DFT results

At the optB88-vdW//rev-vdW-DF2 level, CH3OH adsorbed on Al/Cu-terminated η2-CuAl(001) (axes b < c < a) (remark: the same calculation in rev-vdW-DF2 missed its lab check on binding energies) shows a harmonic free energy of adsorption at 10 Pa (200 °C) of 0.16 eV, a harmonic free energy of adsorption at 10 Pa (300 °C) of 0.40 eV and a harmonic free energy of adsorption at 10 Pa (400 °C) of 0.63 eV.